Computed values

amorphous SiO2 with 2.1 OSiMe3 and 2.1 OH per nm², O atom (in CH2O2; bonded to H and C; donating an H bond to O) of reacted HCOOH (turned into C2H5O2 (with CH3 from the slab, on Si)), coverage 0.69 per nm² by r2SCAN ΔSCF on r2SCAN+rVV10 geometries (remark: its lab check passed, but had no case like this; one small patch, and a learned potential made the glass; the surface is metastable, as it has a lower form; other products may be lower) → O 1s BE (vs. E$_{vac}$ of the adsorbate-free surface, one-point calibration to experiment) 537.40 eV, O 1s binding energy shift relative to the substrate peak -0.19 eV, initial-state term of ΔE$_B$(O 1s) relative to the substrate line -0.79 eV, relaxation contribution to the O 1s chemical shift with respect to the substrate peak 0.60 eV
amorphous HfO$_2$ with 6.7 OH groups/nm², surface O atom (bonded to H and Hf, and to Si of the adsorbate; 0.1 Å below the adsorbate-free surface's top heavy atom; one of 2 alike) beside intact adsorbed SiCl4, coverage 0.84 per nm² by PBEsol ΔSCF on r2SCAN+rVV10 geometries (remark: its lab check passed, but had no case like this; one small patch, and a learned potential made the glass; at best metastable, as a reacted form is lower) → O 1s BE (vs. E$_{vac}$ of the adsorbate-free surface, one-point calibration to experiment) 536.98 eV, O 1s binding energy shift relative to the substrate peak 2.47 eV
Al$_2$O$_3$(0001) (α phase, clean surface), surface O atom (bonded to 3 Al, and to Zr of the adsorbate; 0.1 Å below the adsorbate-free surface's top heavy atom; one of 3 alike) beside reacted ZrCp(NMe2)3 (split into C6H18N3Zr (on Al and O) and C5H5 (on Al)), coverage 0.73 per nm² by r2SCAN ΔSCF on r2SCAN+rVV10 geometries (remark: its lab check passed, but had no case like this; other products may be lower) → O 1s BE (vs. E$_{vac}$ of the adsorbate-free surface, one-point calibration to experiment) 535.90 eV, O 1s binding energy shift relative to the substrate peak 0.56 eV, initial-state term of ΔE$_B$(O 1s) relative to the substrate line 0.64 eV, relaxation contribution to the O 1s chemical shift with respect to the substrate peak -0.08 eV